Calculated properties

HSE06 hybrid DFT gives the (110) surface of Pd4P [I41/a] (7.2 Å film) (remark: doubtful: it includes the strain energy of another functional's geometry) a surface energy of 1.26 J/m2.
TM predicts that CSc5 [R-3m] has a density of states within about 0.4 eV of the Fermi energy of 1.295 states/eV per atom.
DFT-LDA predicts that CuGe2Ni3Si2Sr4 [Fmm2] has a density of states within about 0.4 eV of the Fermi energy of 0.652 states/eV per atom.
GGA-PBEsol gives the B5N4P (100) surface [I-4] (9.0 Å slab) a calculated band gap of 1.37 eV.